Computed values

crystal, space group, system, functional, remark, result
Ba7Cl2F12, "P-6, hexagonal", "neutral F-site vacancy (next to 4 Ba and 5 F), 42 atoms per supercell", r²SCAN+D3(BJ)-ATM, -, total magnetization of the cell 1 Bohr magnetons; maximum spin magnetic moment on a single atom 0.045 Bohr magnetons
ordered K0.8Na0.2At, "R-3m, rhombohedral", "neutral At on the K site (site 2 of 2), 30 atoms per supercell", PBEsol, -, total magnetization of the cell 2 Bohr magnetons; maximum spin magnetic moment on a single atom 0.865 Bohr magnetons
RaPdO3, P63mc, "Co substituting for Pd, 1 in 6", TASK, -, total magnetization of the cell 4.991 Bohr magnetons; maximum spin magnetic moment on a single atom 3.160 Bohr magnetons
yttrium lutetium tantalum oxide (YLuTa2O8), "C2, monoclinic", "Ir dopant on a Ta site (site 1 of 2), 1 out of 4", PBEsol, -, total magnetization of the cell 2 Bohr magnetons; maximum spin magnetic moment on a single atom 1.061 Bohr magnetons
ordered SnS1.2Se0.8, -, "N dopant on a S site (site 2 of 3) in a sheet, 1 out of 12", r2SCAN, -, total magnetization of the cell 1 Bohr magnetons; maximum spin magnetic moment on a single atom 0.765 Bohr magnetons
barium hafnium oxide (Ba4HfO6), "R-3c, rhombohedral", "La dopant on a Ba site (6-fold site), 1 out of 16", r²SCAN+D3(BJ), doubtful, total magnetization of the cell 0.104 Bohr magnetons; maximum spin magnetic moment on a single atom 0.004 Bohr magnetons
indium aluminum phosphide (InAl2P3), "R3, rhombohedral", "Pb dopant on an Al site (site 1 of 2), 1 out of 16", Hartree-Fock, -, total magnetization of the cell 1 Bohr magnetons; maximum spin magnetic moment on a single atom 0.211 Bohr magnetons
yttrium lutetium oxide (YLuO3), "R-3, rhombohedral", "Ti dopant on an Y site, 1 out of 6", r2SCAN, -, total magnetization of the cell 1 Bohr magnetons; maximum spin magnetic moment on a single atom 0.740 Bohr magnetons
carbon (C), "P6/mmm, hexagonal", "neutral H at an interstitial site, 72 atoms per supercell", PBEsol+SOC, -, total magnetization of the cell 0.990 Bohr magnetons; maximum spin magnetic moment on a single atom 0.345 Bohr magnetons; largest absolute orbital contribution to an atom's magnetic moment 0.000 Bohr magnetons
Sr3MnN3, Cmcm, "Cd substituting for Mn, 1 in 4", r2SCAN, doubtful, total magnetization of the cell 3 Bohr magnetons
gallium aluminum arsenide (GaAl2As3), "P3m1, trigonal", "Si dopant on an As site (next to 1 Al and 3 Ga), 1 out of 12", HSE06, doubtful, total magnetization of the cell 0.000 Bohr magnetons; maximum spin magnetic moment on a single atom 0.000 Bohr magnetons
MgMoN2, P63/mmc, "Ca substituting for Mo, 1 in 8", r²SCAN+D3(BJ)-ATM, "doubtful: the moment doesn't fit the electron count, so bands are partly filled on this k-mesh", total magnetization of the cell 2.125 Bohr magnetons; maximum spin magnetic moment on a single atom 0.362 Bohr magnetons
zinc hexafluorotitanate (ZnTiF6), "P-31c, trigonal", "vanadium dopant on a Ti site, 1 out of 6", PBEsol, -, total magnetization of the cell 1 Bohr magnetons; maximum spin magnetic moment on a single atom 0.825 Bohr magnetons
cubic inverse perovskite Ca3GeO, -, "Ti dopant on a Ca site, 1 out of 24", r²SCAN+D3(BJ)-ATM, -, total magnetization of the cell 2.03 Bohr magnetons; maximum spin magnetic moment on a single atom 1.402 Bohr magnetons
TiSn3S8, P3m1, "Cl substituting for S (site 7 of 8), 1 in 24", r²SCAN+rVV10, doubtful, total magnetization of the cell 0.297 Bohr magnetons; maximum spin magnetic moment on a single atom 0.065 Bohr magnetons
yttrium indium gallium nitride (Y3In3Ga2N8), "Pm, monoclinic", "neutral Ga-site vacancy (site 1 of 2), 32 atoms per supercell", PBEsol, -, total magnetization of the cell 1 Bohr magnetons; maximum spin magnetic moment on a single atom 0.539 Bohr magnetons
lithium copper titanium telluride (LiCu3TiTe4), "P-43m, cubic", "Cd dopant on a Li site, 1 out of 4", PBEsol, -, total magnetization of the cell 1 Bohr magnetons; maximum spin magnetic moment on a single atom 0.201 Bohr magnetons
Ni2GeO4, Fd-3m, "Fe substituting for Ge, 1 in 4", r2SCAN, -, total magnetization of the cell 20 Bohr magnetons; maximum spin magnetic moment on a single atom 3.735 Bohr magnetons
KPO2F2, Pnma, "neutral P vacancy, 24-atom cell", r2SCAN, -, total magnetization of the cell 3 Bohr magnetons; maximum spin magnetic moment on a single atom 0.689 Bohr magnetons
Tl2PdBr4, P4/mmm, "neutral Br-on-Tl antisite, 28-atom cell", BLYP, "doubtful: the moment doesn't fit the electron count, so bands are partly filled on this k-mesh", total magnetization of the cell 1.567 Bohr magnetons; maximum spin magnetic moment on a single atom 0.531 Bohr magnetons
rhodium gallium selenide (RhGaSe3), -, "neutral Rh-site vacancy in a sheet, 20 atoms per supercell", PBEsol, "doubtful: the cell, or its vacuum, may be too small for this result", total magnetization of the cell 0.105 Bohr magnetons; maximum spin magnetic moment on a single atom 0.021 Bohr magnetons
Mg2C3, Pnnm, "Re substituting for Mg, 12.5% Re", r²SCAN+D3(BJ), "doubtful: the moment doesn't fit the electron count, so bands are partly filled on this k-mesh", total magnetization of the cell 0.825 Bohr magnetons; maximum spin magnetic moment on a single atom 0.299 Bohr magnetons
C8Si5Ti3, "P3m1, trigonal", "P dopant on a Si site (site 1 of 5), P doping level: 20%", AM05, doubtful, total magnetization of the cell 0.161 Bohr magnetons; maximum spin magnetic moment on a single atom 0.062 Bohr magnetons
BrIO2Y2, "P4mm, tetragonal", "neutral Br-site vacancy, 48 atoms per supercell", rVV10, -, total magnetization of the cell 1 Bohr magnetons; maximum spin magnetic moment on a single atom 0.027 Bohr magnetons